orthorhombic HfZrAs2S2 (Imm2) by DFT (r2SCAN) => average Bader charge of Hf 2.01 e, average Bader charge of Zr 1.93 e, average Bader charge of As -0.82 e, average Bader charge of S -1.15 e